Zr5Co4Ni (space group Cmcm), (010) surface, slab: large by r2SCAN -> r²SCAN adsorption energy of H -1.02 eV, r²SCAN adsorption energy of O -2.39 eV, r²SCAN adsorption energy difference ΔE_H* − ΔE_O* 1.37 eV
L12 Fe3Ga, (111) face by r2SCAN -> r²SCAN adsorption energy of H -1.00 eV, r²SCAN adsorption energy of S -2.09 eV, r²SCAN adsorption energy difference ΔE_H* − ΔE_S* 1.10 eV
Mg3NiRh2 (space group Cmmm) by r2SCAN -> r²SCAN adsorption energy of H -1.00 eV, difference in adsorption energy (H minus CO) at the r2SCAN level 1.37 eV
C15 TmPt2 by r2SCAN -> r²SCAN adsorption energy of H -0.71 eV, CO adsorption energy (r2SCAN) -2.347 eV